formula	symmetry	system	method	remark	calculated electronic band gap [eV]	expt.
magnesium chromate(VI) (MgCrO₄)	Cmcm, orthorhombic	-	an optimally tuned hybrid	-	4.56	-
P₁₅Pd₄₈Sb	Cm, monoclinic	ISPIN = 1	r²SCAN	-	0.00	-
HfZr2N4	Pnma	-	HSE06	-	0.53	-
Ca₂O₆SbY	R3̄, rhombohedral	-	HSE06	-	5.80	-
CaGeI₄	C2/m, monoclinic	-	HSE06	-	3.03	-
Fe₂(C₂O₄)(HPO₄)₂·2H₂O	P1̄, triclinic	-	HSE06	-	4.18	-
Fe₆Ga	C2/m, monoclinic	-	r²SCAN	-	0.00	-
Ca16CrSi7O32	P1	-	HSE06	-	4.04	-
C₅Sc₈	C2/m, monoclinic	-	r2SCAN+rVV10	-	0.00	-
BiIn2GaS6	P21/m	-	DD-RSH-CAM with spin-orbit coupling	-	2.64	-
Sr24Ca7HgO32	R3m	no spin	PBE0	-	3.67	-
O₃Sr	Aea2, orthorhombic	-	DD-r2SCANH with spin-orbit coupling	-	6.66	-
AgIrTe₄	P2/m, monoclinic	-	HSE06	-	0.00	-
H₆HfNa₂O₆	R3̄, rhombohedral	-	r2SCAN+rVV10	-	5.31	-
AgAlTe2	I-42d	-	DD-r2SCANH with spin-orbit coupling	-	2.19	band gap = 2.2 eV (chalcopyrite)
CFO₃Rb₃	R3̄c, rhombohedral	-	r²SCAN	-	4.24	-
Na₂O₁₀Sm₂Ti₃	I4/mmm, tetragonal	-	HSE06	4f levels left out	3.68	-
BeGe₂N₄Zn	I4̄, tetragonal	-	HSE06	-	3.86	-
CHf₂N₄	P3̄m1, trigonal	-	G0W0 with spin-orbit coupling	-	3.73	-
CuO₈TbW₂	P1̄, triclinic	-	r²SCAN	4f levels left out	1.55	-
AsSi₃₁Ti₁₆	C2, monoclinic	-	r²SCAN	-	0.00	-
In4AsP3	I-42m	-	HSE06	-	1.10	-
NNb₃Zn₃	Fd3̄m, cubic	-	r2SCAN+rVV10	-	0.00	-
NiGeO3	R-3	-	HSE06	-	4.76	-
Au₂BaBi₂Sr	P3̄m1, trigonal	-	r2SCAN+rVV10	-	0.00	-
Ga₂Mg₃Se₆	R3, rhombohedral	-	G0W0 with spin-orbit coupling	-	3.00	-
O₂RbY	R3̄m, rhombohedral	-	an optimally tuned hybrid with spin-orbit coupling	-	6.12	-
KAlMo2O8	P-3m1	-	r2SCAN+rVV10	-	4.35	-
Mg2TeBr2	R-3m	-	HSE06+D3	-	2.17	-
S₂SeZn₃	Cc, monoclinic	-	HSE06	-	2.99	-
CuS₃ScSn	Cmc2₁, orthorhombic	-	HSE06	-	1.90	-
B₃LiN₆Sr₄	Im3̄m, cubic	-	an optimally tuned hybrid with spin-orbit coupling	-	3.98	-